- Sr5BiP2 (space group I4/mcm): r2SCAN+rVV10 convex hull distance ΔE_hull 0.0 meV atom⁻¹, cohesive energy of the solid 3.64 eV atom⁻¹, spin-orbit-corrected formation energy per atom -1.210 eV atom⁻¹
- MgCo₂In₅ (space group P4₂/m, No. 84): r2SCAN + SOC magnetocrystalline anisotropy K -0.16 MJ/m³, magnetocrystalline anisotropy energy -0.082 meV per magnetic atom
- LaNiPt (space group P-6m2, No. 187): r2SCAN + SOC Ni orbital magnetic moment (spin quantization axis along c) 0.077 μ_B, Pt orbital magnetic moment (spin quantization axis along c) 0.055 μ_B, local orbital moment on Ni for spin quantisation along the a axis 0.018 μ_B, local orbital moment on Pt for spin quantisation along the a axis 0.025 μ_B
- germanium(111) with a Cu₃Se₂ overlayer: DFT (r2SCAN) interface energy 0.00 J/m2
- MoPtSi (space group Pnma, No. 62): DFT (r2SCAN) zz component of the Pt electric-field-gradient tensor in its principal axis system -3.71 ×10²¹ V/m², asymmetry parameter η of the Pt EFG tensor 0.78
- YbRh₃C (space group Pm-3m, No. 221): DFT (r2SCAN) C 2p electron count per atom (filled states) 3.1, carbon 2p band centre (filled states only, Fermi level at zero) -5.69 eV
- PrNiGe (space group Pnma, No. 62): DFT (r2SCAN) universal anisotropy index A^U 1.1
- BaSi7P10 (space group P1), Mn on Si's site, site 1a at 0.41 0.3 0.74, in the growth that favours it most: r2SCAN with HSE06 band edges (remark: further charges may be stable) formation energy E_f of the defect with charge +1 for a Fermi level at the top of the valence band 1.20 eV
- FeAl₃ (space group P4₂/mnm, No. 136): HSE06 + SOC Seebeck coefficient at zero doping and 300 K with 1/τ(E) ∝ DOS(E) 687 μV K⁻¹, Seebeck coefficient at zero doping and 600 K with 1/τ(E) ∝ DOS(E) 446 μV K⁻¹, Seebeck coefficient at zero doping and 900 K with 1/τ(E) ∝ DOS(E) 338 μV K⁻¹
- Ba12PdAu5 (space group C2/m): r2SCAN+rVV10 zz component of the Pd electric-field-gradient tensor in its principal axis system -0.35 ×10²¹ V/m², asymmetry parameter η of the Pd EFG tensor 0.06, unsigned quadrupole coupling constant (QCC) of Pd 5.62 MHz, Pd NQR frequency ν_NQR (highest line) 1.68 MHz
- FePd4Au3 (space group P4/mmm): r2SCAN + SOC Fe orbital magnetic moment (spin quantization axis along c) 0.057 μ_B, Pd orbital magnetic moment (spin quantization axis along c) 0.016 μ_B, local orbital moment on Fe for spin quantisation along the a axis 0.065 μ_B, local orbital moment on Pd for spin quantisation along the a axis 0.018 μ_B
- Be2TeSe (space group I-42d): DFT (r2SCAN) (remark: signs depend on the cell's orientation) electronic contribution to the Pockels coefficient r63 0.49 pm/V, electronic contribution to the Pockels coefficient r41 0.49 pm/V
- Ti₃Te₄ (space group C2/m, No. 12): DFT (r2SCAN) net magnetization 0.57 μB/atom
- SrLa₂Ru (space group R3m, No. 160): DFT (r2SCAN) DOS spin polarization at E_F 21 %
- double perovskite Ca₃WO₆, tungsten on the calcium site (W_Ca), site 2a at 0 0 0, in the growth that favours it most: r2SCAN with HSE06 band edges midgap formation energy -3.15 eV
- MgVGe (space group P4/nmm, No. 129): r2SCAN + SOC magnetocrystalline anisotropy K 0.0074 MJ/m³, magnetocrystalline anisotropy energy 0.0023 meV per magnetic atom
- BaBi2O6 (space group P-31m), holes: HSE06 + SOC (PF/τ)_max (600 K) 29 ×10¹⁰ W/(m K² s), (PF/τ)_max (900 K) 28 ×10¹⁰ W/(m K² s)
- hcp Tb (space group P6₃/mmc, No. 194): PBE0 (remark: 4f moments left out) m_spin(Tb) 0.39 μ_B; vs lab value: ordered moment = 9.5 μB (hcp, for Tb, neutron diffraction)
- Sn₃GeO₅ (space group P2₁, No. 4): DFT (r2SCAN) square root of the a-axis mean-square displacement of O at 298 K 0.109 angstrom, rms displacement of O along the b axis at 298 K 0.117 angstrom, O c-axis RMS displacement at 298 K 0.109 angstrom
- NiSnOS (space group P-1, No. 2): DFT (r2SCAN) effective mass of holes in a direction inclined at 26° to [110] 0.55 m_0, effective mass of holes in a direction inclined at 10° to [1−1−1] 0.99 m_0, effective mass of holes in a direction inclined at 16° to [01−1] 3.8 m_0
- HgCdTeS (space group R3m, No. 160): r2SCAN+rVV10 zz component of the Hg electric-field-gradient tensor in its principal axis system -3.08 ×10²¹ V/m², asymmetry parameter η of the Hg EFG tensor 0.00, unsigned quadrupole coupling constant (QCC) of Hg 28.8 MHz, Hg NQR frequency ν_NQR (highest line) 14.4 MHz
- La₄FeZn₃ (space group P4/mmm, No. 123): DFT (r2SCAN) plasma energy 3.39 eV, root-mean-square Fermi velocity 3.59 ×10⁵ m/s, resistivity–mean free path product (ρλ) 17.4 ×10⁻¹⁶ Ω m², plasma frequency along the direction where it is lowest 2.43 eV, largest principal value of ω_p 3.78 eV, resistivity–mean free path product along the best axis 14.1 ×10⁻¹⁶ Ω m²
- Nb₂S₃ (space group C2/m, No. 12): DFT (r2SCAN) C15 -4.1 GPa
- Mg2IrGe (space group P63/mmc): DFT (r2SCAN) zz component of the Ir electric-field-gradient tensor in its principal axis system -7.08 ×10²¹ V/m², asymmetry parameter η of the Ir EFG tensor 0.00